Computed values

With DFT-r2SCAN, we obtain for an O vacancy near the Al<sub>2</sub>O<sub>3</sub>/As-terminated In<sub>0.5</sub>Ga<sub>0.5</sub>As(001) interface (1.8 Å deep in a-Al<sub>2</sub>O<sub>3</sub> from interface 1 (top As-terminated (001) surface of In<sub>0.5</sub>Ga<sub>0.5</sub>As)) (remark: one site in one model; shallow levels aren't counted) an equilibrium defect charge state across the full band gap of In<sub>0.5</sub>Ga<sub>0.5</sub>As of 0.00 e.

With DFT-HSE06, we obtain for a N atom occupying an O lattice site paired with a Sb atom occupying a Sn lattice site in rutile tin dioxide (charge +1, spin 1/2, about Cs symmetry, nucleus: Sn with 5 O at 2.04 to 2.13 Å and 1 N at 2.14 Å, 2.14 Å from the atom with the most spin) (remark: the isotropic part lacks core polarization) a tin-119 hyperfine tensor eigenvalue with the smallest absolute value of 299 MHz, a ¹¹⁹Sn HFC tensor principal value (second largest in magnitude) of 301 MHz and a largest-magnitude ¹¹⁹Sn A-tensor principal component of 329 MHz.

With DFT (LDA), we obtain for cubic zinc-blende GaN with 8.33% of the cations substituted by Li and 16.7% by Ti (σ = 0, single SQS configuration, Ga<sub>36</sub>Ti<sub>8</sub>Li<sub>4</sub>N<sub>48</sub>) (remark: not checked against measurements) an E − E<sub>wz</sub> of 55.1 meV per formula unit.

Calculations on an adlayer of SiF on Rh(100) (1.16 nm² cell) with optB88-vdW//rev-vdW-DF2 (remark: lies above a mixture of thinner and denser layers in rev-vdW-DF2) yield a coverage-dependent average formation energy per adsorbate, θ = 2.6 nm⁻², relative to HF, SiH<sub>4</sub> and H<sub>2</sub> in the gas phase of -3.79 eV.

Calculations on O elimination from adsorbed MoO<sub>2</sub>(acac)2, giving MoO(acac)2* and O*, on Mo(110) at an B precoverage of 24.0 nm⁻² (1.75 nm² cell, acac: acetylacetonate) with r²SCAN+rVV10//rev-vdW-DF2 (remark: the same calculation in rev-vdW-DF2 missed its lab check on clean surfaces' barriers; the barrier may be too high, as the path starts above the reactants' lowest state; the search may have missed a lower arrangement of the layer) yield an E<sub>a</sub>,app (from the gas-phase reactant) of -1.70 eV.

Calculations on the etch step (*N)2(*NH)Si(NH2) + HF(g) → (*N)(*NH)SiF(NH2) + *NH (HF breaking the Si-N back bond (to *N), with a neighbouring group of the surface as the proton's relay) on amorphous Si<sub>3</sub>N<sub>4</sub> surface terminated with 4.3 NH<sub>2</sub> and 4.3 NH per nm² (initial coordination shell of the reacting Si: 4 N at 1.71, 1.71, 1.81 and 1.85 Å, scissile bond 1.85 Å, supercell area 1.16 nm²) with transition-state theory on rev-vdW-DF2//r²SCAN+rVV10 (remark: r2SCAN+rVV10 missed its lab check on barriers; a higher saddle may lie on the way; its edge-sharing tetrahedra may be unusually reactive; one patch of a glass that a learned potential made; one site of one small amorphous model; the saddle covers only a later part of the step; the surface is metastable, as it has a lower form) yield a log10 of the reaction rate per free site in s⁻¹ from the gas phase at 1 Torr and 250 °C of 1.3, a log10 of the reaction rate per free site in s⁻¹ from the gas phase at 1 Torr and 600 °C of 1.4, a common logarithm of the rate constant in s⁻¹ at 25 °C for barrier crossing from an intermediate of -2.6, a common logarithm of the rate constant in s⁻¹ at 250 °C for barrier crossing from an intermediate of 4.1 and a common logarithm of the rate constant in s⁻¹ at 600 °C for barrier crossing from an intermediate of 7.7.

Calculations on a Hf atom occupying an In lattice site paired with F at an interstitial site in bixbyite indium oxide (Ia-3, cubic) (charge +1, spin 1/2, on the In site with 6 O at a mean 2.19 Å, about C1 symmetry, nucleus: O with 1 Hf at 2.15 Å and 3 In at 2.19 to 2.22 Å, 2.58 Å from the atom with the most spin) with r²SCAN on HSE06 geometries (remark: a lower, rearranged state exists; in a test radical the isotropic part was over 25% off the all-electron value) yield an isotropic ¹⁷O hyperfine constant A<sub>iso</sub> of -7.66 MHz and a uniaxial hyperfine constant b of the oxygen-17 nucleus (A∥ = a + 2b) of -8.76 MHz.

Calculations on an O atom (neighbours In at 2.13 Å (which has 6 O), In at 2.16 Å (6 O), In at 2.28 Å (6 O), In at 2.30 Å (6 O)) in amorphous In-Ga-Zn oxide (In:Ga:Zn = 10:1:1) (defect-free, quenched sample 6) with DFT-r2SCAN (remark: not checked against measurements; a learned potential made the glass) yield an initial-state O 1s core-level binding energy shift relative to the O average in the defect-free film of -0.21 eV.